Computed values

According to PET-MAD-S 1.6 (machine-learned potential), SrAg2Al3 (space group P6/mmm) has an elastic constant C44 of 38.65 GPa, a Poisson's ratio (Hill average) of 0.265, a longitudinal speed of sound in a polycrystal of 4.661 km/s, a transverse speed of sound in a polycrystal of 2.638 km/s and an elastic Debye temperature of 319.8 K.